First-principles data

compound & symmetry & case & functional & remark & defect formation energy (effective), E$_{f}$^eff, for the on-stoichiometry crystal at 300 °C [eV] & binding energy E$_{b}$ for Si on Ni's site and Ni interstitial (positive if bound) [eV] \\
\hline
Ni$_{3}$Si & Pm-3m, #221 & Si interstitial (Si$_{i}$) & RPBE & not checked against measurements; its lowest form is Si on Ni's site plus Ni interstitial; uses lower magnetic states in which it wasn't relaxed & 3.58 & 0.51 \\